compound & space group & method & bulk modulus [GPa] \\
\hline
RbTlSiSe3 & P1 & MACE-MPA-0 (machine-learned potential) & 11 \\
ScRhNiHg & F$\bar{4}$3m, no. 216 & PET-OMat-S (machine-learned potential) & 132 \\
Al$_4$PN$_3$ & P$\bar{4}$3m, no. 215 & PET-MAD-S 1.6 (machine-learned potential) & 169 \\
Hg$_5$ZnS$_2$Te$_4$ & P3m1, no. 156 & PET-OMAD-S (machine-learned potential) & 45 \\
CaAuO2 & C2/m & r²SCAN & 105 \\
Rb2CdZnBi2 & P-6m2 & PET-MAD-S 1.6+D3(BJ) (machine-learned potential) & 24 \\
TaNbCN & Pmn21 & GGA-PBEsol & 337 \\
NbTiMo4 & Cmm2 & PET-OMAD-S (machine-learned potential) & 207 \\
ScPdAs & F$\bar{4}$3m, no. 216 & SevenNet-l3i5+D3(BJ) (machine-learned potential) & 129 \\
Sr$_3$Ti$_2$ZrO$_9$ & P$\bar{3}$m1, no. 164 & HSE06 & 182 \\
Hg4SSe3 & P3m1 & PET-OMAD-S (machine-learned potential) & 51 \\
Zr4Al & I4/m & EAM (force field) & 86 \\